{"compound": "one additional H atom incorporated in an amorphous WSi₂ matrix", "system": "no ZPVE, mean of per-cell values", "method": "RPBE on rescaled r²SCAN geometries", "remark": "not checked against measurements; a cell of the glass isn't fully settled; a learned potential made the glass", "solution energy per atom at the most stable site relative to H₂ gas [eV]": 0.16}
{"compound": "metathesis reaction MoOCl₃ + SiH(CH₃)₃ → MoH(O)Cl₂ + SiCl(CH₃)₃ in the gas phase", "method": "PW6B95-D3(BJ)//ωB97X-D3(BJ)", "remark": "not checked against measurements", "ΔH‡(298 K) relative to separated reactants on the doublet surface [kJ/mol]": 16.7}
{"compound": "IGZO (InGaZnO₄)", "space_group": "P2/m", "system": "Zn-on-Ga antisite, ordered cations, spin moment of 1 μB in the 0 charge state and 0 μB in the -1 charge state", "method": "DFT-HSE06", "E(−/0) - E_VBM [eV]": 0.64, "E_CBM - E(−/0) [eV]": 2.38}
{"compound": "GaN (P63mc) at a doping level of 1.2×10²¹ cm⁻³ (2.78% substitution of Ga by Be)", "system": "periodically doped with neutral impurities, r2SCAN cell parameters from before doping, excluding SOC", "method": "LAK on r²SCAN geometries", "remark": "not checked against measurements", "Ω_cell × rms hole–dopant matrix element M_kk′ for k and k′ 0.61 Å⁻¹ apart at 0.17 eV from the band edge [eV Å³]": 25}
{"compound": "EtNH2 adsorbed on Si(100)-(2×1), with one H on each dimer atom", "system": "intact molecule, surface coverage 0.85 nm^-2", "method": "rev-vdW-DF2//r²SCAN+rVV10", "remark": "not checked against measurements", "ΔE_ads (negative means binding) [eV]": -0.30}
{"compound": "SiO2 on Si(001) under 1.5% biaxial tension", "system": "Si atom (bonded to 1 H at 1.49 Å and 4 O at 1.69 to 1.75 Å; bonded to the added H; 4.3 Å into the amorphous SiO2 from the interface) at interstitial H (charge -1; 5.3 Å into the amorphous SiO2 from the interface) in a stack", "method": "DFT-HSE06", "remark": "one small model of the interface", "q_IAO(Si) in the ground state [e]": 1.55}
{"compound": "rutile TiO2 with 2 Al for Ti and 1 O vacancy in 16 formula units", "system": "lowest arrangement found, (101) film clamped to the lattice of MoO2, space group P1, the ideal rutile cell's axes", "method": "DFT (LDA)", "remark": "the same calculation in PBEsol on the r2SCAN+rVV10 structure missed its lab check; the rutile cell can't hold a distortion that may lower it; for one orientation of the dopants", "optical dielectric constant ε_opt (E ∥ a)": 5.66, "electronic dielectric constant ε_∞ along b": 5.90, "ε_∞ along c": 7.40}
{"compound": "Li-Ga codoped zincblende ZnO with 4.17% and 4.17% of the cations replaced, respectively", "system": "zero external stress, random alloy modelled by one Zn₄₄Li₂Ga₂O₄₈ SQS", "method": "HSE06 on r²SCAN+rVV10 geometries", "remark": "this method missed its lab check", "theoretical band gap (counting any defect levels) [eV]": 2.3}
{"compound": "Al/Ta co-doped tetragonal ZrO₂ (P42/nmc) with 12.5% Al and 12.5% Ta on the cation sites", "system": "zero external stress, random alloy modelled by one Zr₂₄Al₄Ta₄O₆₄ SQS", "method": "r²SCAN+rVV10", "remark": "the tetragonal cell is distorted, and is tetragonal only on average", "average effective coordination number of O": 2.9, "average bond length of O [Å]": 2.067}
{"compound": "amorphous In-Ga-Zn oxide (In:Ga:Zn = 5:1:6)", "system": "O atom (bonded to 4 In; 3.22 Å from the defect) at interstitial H (charge -1; as H on metal; nearest metals Zn at 1.7 Å, Zn at 1.7 Å, Zn at 1.8 Å, In at 2.9 Å and Zn at 3.3 Å)", "method": "LAK on r²SCAN geometries", "remark": "such values missed their lab check; a learned potential made the glass; usually not the lowest form at this charge; includes a lasting rearrangement of the glass", "C_Q(¹⁷O) [MHz]": -1.09}
{"compound": "oxygen-vacancy–sulfur complex near the interface of an amorphous Al₂O₃ film on amorphous InGaZnO₄", "system": "z = 0.4 Å into amorphous Al₂O₃, with z = 0 at interface 2", "method": "DFT-HSE06", "remark": "one site in one model; the glass itself may hold the carrier; includes a wider rearrangement of the stack; this method missed its lab check", "E_t − E_v (+2/0), a-InGaZnO₄ [eV]": 2.61}
{"compound": "abstraction MoO₂I₂(g) + SiCl₃(g) → MoO₂I(g) + SiCl₃I(g)", "method": "ωB97X-D3(BJ)", "Δ_rS(298 K, 1 bar) [J/(mol K)]": 9.7, "ΔZPE_rxn [kJ/mol]": -0.3}
{"compound": "bcc Mo(110)/H (3.6 atoms/nm²)/bcc Mo(110) interface", "system": "bottom-up layer sequence, 0° between close-packed rows", "method": "DFT-PBEsol", "remark": "the same calculation in r2SCAN missed its lab check; an idealized interface", "work of separation at the weakest cut [J m⁻²]": 5.50}
{"compound": "a-InZnO (In:Zn = 5:1)", "system": "O atom (bonded to 4 In; 3.72 Å from the defect) at an O vacancy (charge 0; the missing O was bonded to 3 In; nearest metals In at 1.9 Å, In at 2.5 Å, In at 2.5 Å, In at 3.1 Å and In at 3.3 Å)", "method": "LAK on r²SCAN geometries", "remark": "such values missed their lab check; a learned potential made the glass; it may ionize in a larger cell", "C_Q(¹⁷O) [MHz]": 2.14}
{"compound": "SF₆ on the (001) face of fluorinated monoclinic HfO₂ with 7.6 bridging F/nm²", "system": "intact molecule, surface coverage 0.95 nm^-2", "method": "r²SCAN+rVV10", "remark": "not checked against measurements; one of several forms of this termination; the surface is metastable, as it has a lower form", "ΔE_ads (negative means binding) [eV]": -0.43}
{"compound": "rupture of the silicon–carbon bond of the low-k organosilicate model compound Si(OH)₃-CH₃ by the NH₂O⁻ anion in an aqueous medium", "system": "3 additional explicit H₂O, etchant at 1 mol L⁻¹, associative reaction path", "method": "r²SCAN-D4/SMD//B3LYP-D4", "remark": "this method missed its lab check; the change with temperature is unreliable; B3LYP-D4 and ωB97M-V disagree, so the saddle may be misplaced", "log₁₀(k_TST/s⁻¹) per bond (80 °C, [etchant] = 1 M)": -7.5}
{"compound": "pair of neutral Nb and Ru atoms in vacuum", "system": "lowest-energy state found, separate α and β spatial orbitals", "method": "scalar-relativistic ωB97M-V", "remark": "unlike r2SCAN's", "net number of unpaired spins at a separation of 0.45 Å": 1, "net number of unpaired spins at a separation of 0.5 Å": 1}
{"compound": "hydroxylated wz-ZnO(0001) slab with a bridging OH surface density of 5.6 nm⁻²", "system": "inhibitor layer of (dimethylamino)trimethylsilane (bound by SiMe3(NMe2) + H* → SiC3H9* + C2H7N), 1.44 nm² of surface per supercell", "method": "ωB97M-V//r²SCAN+rVV10", "remark": "r2SCAN+rVV10 missed its lab check on layers' densities and losses; this layer may not form", "maximum coverage before sites run out or added molecules gain over 0.5 eV less than the first [molecules per nm²]": 2.8}
{"compound": "C₉₆H₅₄ model of a-C:H at 36 at% H", "system": "one CH4 molecule, static structure, most stable location in one simulation box, center-to-nearest-atom distance in undisturbed glass: 2.8 Å, shortest H···H contact: 2.33 Å", "method": "r²SCAN+rVV10", "remark": "the glass is a bond-switching model", "net Bader charge on the molecule [e]": -0.02, "longest molecular bond length [Å]": 1.095, "maximum atomic displacement of the glass [Å]": 0.01, "glass-network distortion energy ΔE_dist [eV]": 0.00}
{"compound": "the reaction cyclo[CH2CH2CH2CHCHCH]* → chd* + H* on Ru(10-15)", "system": "chd: 1,3-cyclohexadiene", "method": "harmonic transition-state theory on RPBE//rev-vdW-DF2", "200 °C forward rate constant, log10(k/s⁻¹)": 11.2, "300 °C forward rate constant, log10(k/s⁻¹)": 11.5, "400 °C forward rate constant, log10(k/s⁻¹)": 11.8, "log10 of the backward rate constant in site⁻¹ s⁻¹ at 300 °C and unit coverages": 7.4}
{"compound": "amorphous 1:3:6 indium-gallium-zinc oxide", "system": "Zn atom (bonded to 4 O; 3.78 Å from the defect) at an O vacancy (charge +2; the missing O was bonded to 2 Ga and 2 Zn; nearest metals Zn at 2.4 Å, Ga at 2.4 Å, Zn at 2.5 Å, Ga at 3.0 Å and Zn at 3.1 Å)", "method": "HSE06 on r²SCAN geometries", "remark": "such values missed their lab check; a learned potential made the glass", "⁶⁷Zn quadrupole coupling constant (C_Q) [MHz]": 26.6}
{"compound": "amorphous Al₂O₃ with 7.2 OH/nm²", "system": "reaction OH* + PhCOOH → C7H5O2* + H2O (PhCOOH = benzoic acid), 1.11 nm² supercell, gas pressure 10 Pa", "method": "transition-state theory on r²SCAN+rVV10", "remark": "this method missed its lab check on sticking probabilities; a lower path may exist; an unconfirmed saddle; includes a surface proton's move; one patch of a glass that a learned potential made; the slab has a lower form; with estimated vibrations", "Arrhenius activation energy of the reaction from the adsorbed state at 250 °C [eV]": 0.52, "log10 A (s⁻¹), reaction from the adsorbed state, 250 °C": 13.6, "log k (base 10, k in s⁻¹) for the surface reaction from the adsorbed state at 250 °C": 8.6}
{"compound": "SiOCH, modeled as methylated amorphous SiO₂ with 2.8 Si-CH₃ and 1.4 OH per nm²", "system": "methylsilane adsorbed, 1.45 nm² supercell, gas pressure 10 Pa", "method": "transition-state theory on optB88-vdW//r²SCAN+rVV10", "remark": "not checked against measurements; one patch of a glass that a learned potential made; the slab may have a lower form", "log10 of the equilibrium fractional coverage by the intact molecule at 250 °C, ignoring reactions": -6.0}
{"compound": "4H-silicon carbide", "system": "defect pair of N in an interstitial position and a P atom occupying a Si lattice site, 4H polytype, charge 0, Cs symmetry, local vibrational mode: the highest of 3, an asymmetric C-N-P stretch", "method": "DFT-r2SCAN", "fractional contribution of the defect's nitrogen atom to the kinetic energy of the mode": 0.69, "fraction of the mode's kinetic energy on a C atom 1.42 Å from the defect's N atom": 0.23, "fractional contribution of the defect's phosphorus atom to the kinetic energy of the mode": 0.07, "angle between the c axis and the displacement of the defect N atom [degrees]": 69}